With DFT-r2SCAN, we obtain for Mg2Cd2SeTe3 (space group R3m, rhombohedral) a lattice parameter a of 4.532 Å and a lattice constant c of 44.19 Å.